Computed values

formula  symmetry  case  theory  remark  result
tetragonal RhPt2Cu4Ni  I4/mmm  (001) plane strained biaxially by -1%  DFT-PBEsol  -  density of states within about 0.2 eV of the Fermi level 1.373 states/eV per atom; energy relative to the unstrained cell 1.482 meV/atom; mean in-plane stress, positive in tension -1.825 GPa
orthorhombic Sc2Cu2Al2InSn  Cmmm  (100) plane strained biaxially by +0.75%  DFT-r2SCAN  -  density of states within about 0.2 eV of the Fermi level 0.425 states/eV per atom; energy relative to the unstrained cell 0.994 meV/atom; mean in-plane stress, positive in tension 1.205 GPa
Co4Al3Ge  Pmmm  -3% uniaxial strain along [001]  TASK  -  density of states within about 0.2 eV of the Fermi level 0.382 states/eV per atom; spin polarisation near the Fermi level 59.25 %; largest spin moment on one atom 0.507 μB
hexagonal PtCu6Pb  P-6m2  -  TPSS  doubtful: the k-mesh, or the interpolation on it, may be too coarse  density of states within about 0.2 eV of the Fermi level 0.251 states/eV per atom
monoclinic Y2WMoSi2C  Cm  uniaxial strain ∥ [001]: -2%  DFT-PBEsol  -  density of states within about 0.2 eV of the Fermi level 0.267 states/eV per atom; energy relative to the unstrained cell 3.437 meV/atom; uniaxial stress, positive in tension -3.123 GPa
NiRu3Co2  Amm2  +3% biaxial strain in the (100) plane  DFT-PBEsol  -  density of states within about 0.2 eV of the Fermi level 1.285 states/eV per atom; spin polarisation near the Fermi level -7.29 %; largest spin moment on one atom 1.232 μB; energy relative to the unstrained cell 32.67 meV/atom; mean in-plane stress, positive in tension 13.79 GPa
rhombohedral Ti2Nb2B3  R-3m  -  OFR2  -  density of states within about 0.2 eV of the Fermi level 0.861 states/eV per atom
trigonal Ge2Ga2Te5  P-3m1  -  r2SCAN+rVV10  -  density of states within about 0.2 eV of the Fermi level 0.336 states/eV per atom
CsCl-type CoSi  Pm-3m  -1.5% biaxial strain in the (001) plane  GW (G0W0@PBEsol)  -  density of states within about 0.2 eV of the Fermi level 0.703 states/eV per atom; spin polarisation near the Fermi level -46.55 %
orthorhombic HgSnS  Cmcm  1 GPa  DFT-HSE06  -  density of states within about 0.2 eV of the Fermi level 0.077 states/eV per atom
hexagonal ZrTe2  P6_3mc  -  DFT (LDA)  -  density of states within about 0.2 eV of the Fermi level 0.342 states/eV per atom
orthorhombic In2BSbAs2  Imm2  uniaxial strain ∥ [100]: -0.5%  DFT-PBEsol  -  density of states within about 0.2 eV of the Fermi level 0.154 states/eV per atom; energy relative to the unstrained cell 0.165 meV/atom; uniaxial stress, positive in tension -0.285 GPa